Computed values

When FrLaS<sub>2</sub> [P6<sub>3</sub>/mmc] is calculated with PBEsol, the Debye temperature from elastic wave velocities is 201.9 K.
When NbV<sub>2</sub>C [Cmcm] is calculated with PBEsol, the Debye temperature from elastic wave velocities is 664.4 K.
When SnPbHgO<sub>2</sub>Cl<sub>2</sub> [Cm] is calculated with MACE-MPA-0 (machine-learned potential), the Debye temperature from elastic wave velocities is 147.3 K.
We ran MACE-MPA-0 (machine-learned potential) on ZrV<sub>3</sub>Co<sub>2</sub> [Fmm2] and found that its Debye temperature from elastic wave velocities is 271.0 K.
When HfPdIn<sub>2</sub> [P4/mmm] is calculated with rev-vdW-DF2, the Debye temperature from elastic wave velocities is 246.0 K.
When ordered CsLiS<sub>0.5</sub>Se<sub>0.5</sub> [P4mm] is calculated with PBEsol, the Debye temperature from elastic wave velocities is 206.2 K.
We ran PBEsol on TiCuAl<sub>4</sub> [Cmmm] and found that its Debye temperature from elastic wave velocities is 448.1 K.
We ran PBEsol on MgIn<sub>2</sub>GeN<sub>4</sub> [I-42m] and found that its Debye temperature from elastic wave velocities is 465.6 K.
We ran HSE06 on HfAu<sub>2</sub>In [P4/mmm] and found that its Debye temperature from elastic wave velocities is 114.5 K.
We ran PBEsol on trigonal potassium hexahydridosilicate and found that its Debye temperature from elastic wave velocities is 415.4 K.
We ran PET-OMat-S (machine-learned potential) on RhAl<sub>3</sub> [Cmcm] and found that its Debye temperature from elastic wave velocities is 448.1 K.
We ran PBEsol on titanium(IV) oxide(B) and found that its Debye temperature from elastic wave velocities is 608.7 K. When TiO2 (phase not stated) is measured, the Debye temperature is 760 K (limit as T approaches 0 K).
We ran PBEsol on CaCdC<sub>4</sub>N<sub>4</sub>S<sub>4</sub> [C2] and found that its Debye temperature from elastic wave velocities is 192.2 K.
We ran HSE06 on TiZn5 [Cmmm] and found that its Debye temperature from elastic wave velocities is 363.9 K.
We ran PET-OMat-S (machine-learned potential) on ordered Mg<sub>0.5</sub>Cd<sub>0.5</sub>As<sub>2</sub> [F222] (superlattice period 1 + 1) and found that its Debye temperature from elastic wave velocities is 200.9 K.
When KLiCdO<sub>2</sub> [P3m1] is calculated with PBEsol, the Debye temperature from elastic wave velocities is 372.8 K.
We ran PBEsol on Mg<sub>2</sub>HgN<sub>2</sub> [C2/m] and found that its Debye temperature from elastic wave velocities is 309.5 K.
When Nb5Mo3 [Cmmm] is calculated with PBEsol, the Debye temperature from elastic wave velocities is 355.1 K.
We ran PBEsol on BaMg<sub>2</sub>Zn [R3m] and found that its Debye temperature from elastic wave velocities is 196.9 K.
When NaSbSSe [R3m] is calculated with PBEsol, the Debye temperature from elastic wave velocities is 244.2 K.
When Li<sub>4</sub>BaP<sub>2</sub> [R-3m] is calculated with PBEsol, the Debye temperature from elastic wave velocities is 417.5 K.
When ordered Ga<sub>0.2</sub>Al<sub>0.8</sub>As [R3m] is calculated with PET-OMAD-S+D3(BJ) (machine-learned potential), the Debye temperature from elastic wave velocities is 352.2 K.
We ran PET-OMat-S (machine-learned potential) on PbSn<sub>3</sub>Se<sub>2</sub>S<sub>2</sub> [Cmmm] and found that its Debye temperature from elastic wave velocities is 219.2 K.
When ordered Cs<sub>0.5</sub>Rb<sub>0.5</sub>H [R3m] is calculated with PBEsol+D4, the Debye temperature from elastic wave velocities is 167.7 K.